DFT results

cubic As3In4P (P-43m, #215); r²SCAN; formation energy from the elements -0.38 eV/atom
tetragonal Co2MnPt (P4mm, #99); PET-OMat-S (machine-learned potential) (remark: without LO-TO splitting); highest-frequency Γ mode without LO–TO splitting 271 cm-1
CdHgS2 (Cm), -1% uniaxial strain along [100]; AM05; m_e* 0.06 m0
monoclinic Cr2MnTe4 (C2/m, #12); MACE-MPA-0 (machine-learned potential); V/N 25.0 A^3/atom
monoclinic CaO2Zn (C2/m, #12); LDA; lowest Γ-point phonon frequency excluding acoustic modes (imaginary reported as negative) -103.1 cm-1
orthorhombic CrMnP2 (Pnnm, #58); LDA; mean density of states in a window of roughly ±0.2 eV centred on E_F 0.688 states/eV per atom; DOS spin polarization near E_F 6.19 %; largest local magnetic moment (spin contribution) 0.479 μ_B
Ag7CuNi4Sn4 (Pm), +2% biaxial strain in the (010) plane; PBE; mean density of states in a window of roughly ±0.4 eV centred on E_F 0.455 states/eV per atom; E_strain 3.919 meV per atom; average in-plane stress (tensile positive) 1.728 GPa
trigonal Au2BiO4Sc (P-3m1, #164), under biaxial strain of +1.5% in the (0001) plane; HSE06; computed VBM–CBM gap 2.15 eV